Calculated properties

HSE06 gives monoclinic SnGeC₃Si (Cm) (remark: doubtful: it includes the strain energy of another functional's geometry) an energy of mixing from SnGe4Si and SnC4Si in the Cm structure of 22.79 meV/atom.